According to the study of adsorption in HSE06 (starting from r2SCAN+rVV10's structures), N<sub>4</sub>SiSnZn<sub>2</sub>(010) [Pmn2<sub>1</sub>, no. 31] has a ΔE_O* (HSE06) of 2.70 eV, a ΔE_S* (HSE06) of 0.29 eV and an oxygen adsorption energy minus sulfur adsorption energy with the HSE06 hybrid functional of 2.41 eV.